Computed values

La2TiIr4P3 (P-4m2, tetragonal), neutral La-on-Ir antisite (La_Ir) (site 3 of 3), 30-site supercell, all Δμ = 0 relative to the elemental phases / SG4 (remark: doubtful: it includes the strain energy of another functional's geometry) / formation energy 4.39 eV
Zr2O (P312, trigonal), neutral O vacancy defect (v_O) (site 1 of 5), supercell of 36 atoms, under zirconium-rich conditions / SevenNet-l3i5 (machine-learned potential) / formation energy -0.08 eV
Ga5Al2As2Sb5 (P1, triclinic), neutral Ga vacancy defect (v_Ga) (site 2 of 5), 28-site supercell, all Δμ = 0 relative to the elemental phases / PET-OMAD-S+D3(BJ) (machine-learned potential) / formation energy 2.41 eV
Sn2Si4C3Ge3 (P1), neutral Si vacancy (site 4 of 4), 24-atom cell, from the pure elements / LDA (remark: doubtful: it includes the strain energy of another functional's geometry) / formation energy 0.32 eV
YNi4As2 (P4_2/mnm, tetragonal), neutral Ni-on-As antisite (Ni_As), 28-site supercell, all Δμ = 0 relative to the elemental phases / SevenNet-l3i5 (machine-learned potential) / formation energy 1.53 eV
Ta2WSe4Te2 (P3m1, trigonal), neutral Se vacancy defect (v_Se) (site 3 of 4), 36-site supercell, all Δμ = 0 relative to the elemental phases / r2SCAN+rVV10 (remark: doubtful: the cells may differ in a second way, such as a distortion that only some of them made, so their differences needn't come from the stated change) / formation energy 2.48 eV
Ge2Si9C (Cm, monoclinic), neutral Ge-on-Si antisite (Ge_Si) (site 1 of 5), 48-site supercell, all Δμ = 0 relative to the elemental phases / PET-OMAD-S (machine-learned potential) / formation energy 0.23 eV
Ti2PdN (R-3m, rhombohedral), neutral Ti-on-Pd antisite (Ti_Pd), 28-site supercell, all Δμ = 0 relative to the elemental phases / MS-PBEl (remark: doubtful: it includes the strain energy of another functional's geometry) / formation energy 0.69 eV
Ba3Fe3Si2TaO14 (P321), neutral Si interstitial, 46-atom cell, from the pure elements / HSE06 (remark: not the ground state; doubtful: it includes the strain energy of another functional's geometry) / formation energy -1.40 eV
Hf5TiCN5 (Pm, monoclinic), neutral C-on-N antisite (C_N) (site 4 of 5), 24-site supercell, all Δμ = 0 relative to the elemental phases / r²SCAN / formation energy 1.18 eV
KLiCu2Cl4 (I222, orthorhombic), neutral Cl vacancy defect (v_Cl), 32-site supercell, all Δμ = 0 relative to the elemental phases / PBEsol / formation energy 3.86 eV
LaRhSn5 (P4/mmm, tetragonal), neutral Sn vacancy defect (v_Sn) (12-fold site), 28-site supercell, all Δμ = 0 relative to the elemental phases / r²SCAN (remark: doubtful) / formation energy 0.12 eV